Calculated properties

r2SCAN+D3(BJ) run on Nb2TiSnS8 [P-1] (remark: doubtful: the cell and its end members may not have kept one structure) finished: energy of mixing from NbSnS4 and NbTiS4 in the C2/m structure = 33.18 meV/atom